A (10-10) film of TaW6 (about 10 Å thick ({541} on the underlying cubic axes)) was studied in GGA-PBEsol, where its density of states within about 0.2 eV of the Fermi level equals 0.701 states/eV per atom. Within optB88-vdW, a (110) slab of Zr₄NbZn₅ [P4/mmm, #123] (7.1 Å film) is found to have a density of states within about 0.2 eV of the Fermi level of 1.020 states/eV per atom. The (110) surface of VPd [P4/mmm] (3.8 Å film) was studied in GGA-PBEsol, where its density of states within about 0.2 eV of the Fermi level equals 1.441 states/eV per atom. Within SG4, a (110) slab of Y₃Sc₇ [C2/m, #12] (9.0 Å film) is found to have a density of states within about 0.2 eV of the Fermi level of 2.254 states/eV per atom.